{"formula": "bare rutile TiO₂(110)", "case": "ordered monolayer of the carboxylic acid C9H18O2 (R-COOH → RCOO* + H*, R = octyl, H* on a surface anion), Γ = 5.23 molecules nm⁻², 2/cell", "xc": "BEEF-vdW on rev-vdW-DF2 geometries", "remark": "not checked against measurements; sensitive to the slab's thickness; not every molecule is bonded to the surface; protons moved, so the layer isn't quite the equation's product", "reaction energy per molecule (from the uncoated surface and the gas, negative if favourable) [eV]": -1.43}
{"formula": "bare Ir(111)", "case": "ordered monolayer of the sulfonic acid C4H10O3S (R-SO3H → RSO3* + ½ H2, R = butyl), 4.49 molecules per nm², 2 per cell", "xc": "r²SCAN+rVV10 on rev-vdW-DF2 geometries", "remark": "not checked against measurements; a thicker slab probably binds a little more strongly", "reaction energy per molecule (from the uncoated surface and the gas, negative if favourable) [eV]": -1.42}
{"formula": "pristine (110) face of NiAl", "case": "ordered monolayer of the carboxylic acid C12H25NO2 (R-COOH → RCOO* + ½ H2, R = 11-aminoundecyl), Γ = 4.33 molecules nm⁻², 1/cell", "xc": "r²SCAN+rVV10 on rev-vdW-DF2 geometries", "remark": "not checked against measurements", "reaction energy per molecule (from the uncoated surface and the gas, negative if favourable) [eV]": -2.52, "work function of the uncoated surface [eV]": 4.86}
{"formula": "bare Rh(111) substrate", "case": "ordered monolayer of the phosphonic acid C12H24F3O3P (R-PO(OH)2 → RPO3H* + ½ H2, R = 12,12,12-trifluorododecyl), Γ = 3.22 molecules nm⁻², 1/cell", "xc": "rev-vdW-DF2", "remark": "not checked against measurements", "reaction energy per molecule (from the uncoated surface and the gas, negative if favourable) [eV]": -2.42, "reaction energy per area (from the uncoated surface and the gas, negative if favourable) [eV/nm²]": -7.8, "work function of the uncoated surface [eV]": 5.46}